Simulation summary

compound	system	theory	Al–C distance of the forming or breaking bond in the activated complex [angstrom]	Al–Mo distance of the forming or breaking bond in the activated complex [angstrom]	C–Mo distance of the forming or breaking bond in the activated complex [angstrom]
clean molybdenum (110) surface	reaction AlEt3 → AlEt2* + Et* (AlEt3 = triethylaluminium) at a full inhibitor layer of (dimethylamino)trimethylsilane (bound by SiMe3(NMe2) → SiC5H14N* + ½ H2; 2.0 per nm²), less one molecule per cell,, 1.54 nm² periodic slab model	r2SCAN+rVV10	2.95	2.60	2.27